Calculated properties

θ-Al2O3 (C2/m), H substituting for O (site 2 of 3), 1 in 36 by r²SCAN+D3(BJ)-ATM (remark: doubtful: a missing or small moment may come from starting with too little spin, or none) → substitution energy 8.86 eV
AlB2-type HfB2 (P6/mmm), F substituting for B, 1 in 16 by PBEsol → substitution energy 3.39 eV
ε-W$_2$C, Sb substituting for W (SbW), substitution level 1/18 by r²SCAN+D3(BJ)-ATM → substitution energy 4.12 eV
Zn2PN3 (Cmc21), As substituting for N (next to 1 P), 1 in 18 by MS-B86bl (remark: doubtful: it includes the strain energy of another functional's geometry) → substitution energy 2.89 eV
Mg14YSn (Amm2), Cd substituting for Mg (site 4 of 7), 1 in 42 by r²SCAN+D3(BJ)-ATM → substitution energy -0.34 eV
W$_3$MoS$_3$Te$_5$ (P1), Sb substituting for S (SbS) (site 3 of 3), substitution level 1/6 by rVV10 → substitution energy 2.08 eV
Ga3Al2B3P8 (P222), Ge substituting for Ga (site 2 of 2), 1 in 6 by r2SCAN → substitution energy 1.62 eV
Sr$_4$Nb$_3$O$_{10}$ (I4/mmm), Ba substituting for Sr (BaSr) (9-fold site), substitution level 1/8 by HSE06 → substitution energy 0.24 eV